Simulation summary

At the HSE06 level, Mg on Al's site next to a vacancy of O in theta-Al2O3 (C2/m) (charge 0, spin 1/2, on the O site with 3 Al at a mean 1.83 Å and the Al site with 6 O at a mean 1.93 Å, about C1 symmetry, nucleus: Al with 5 O at 1.85 to 1.91 Å, 3.45 Å from the atom with the most spin) (remark: this charge is never the stable one; the isotropic part lacks core polarization) shows an isotropic ²⁷Al HFCC of 42.4 MHz and a ²⁷Al dipolar hyperfine coupling b (A_∥ = a_iso + 2b) of 5.81 MHz.